Simulation summary

PBEsol run on single Zr adatom at a type-A step edge (square microfacet) of Ir(111) (remark: the same calculation in r2SCAN+rVV10 missed its lab check on barriers) finished: energy barrier for adatom hops across the upper terrace = 0.397 eV, step-edge diffusion barrier (hopping along the step's foot) = 0.610 eV, interlayer hopping barrier Ea, upper step edge → lower terrace = 0.844 eV, EES (hopping), descent saddle relative to terrace saddle = 0.613 eV, Eex for descent of the step (from the upper edge) = 0.848 eV, saddle-point energy for step descent by exchange relative to the terrace-diffusion saddle point = 0.616 eV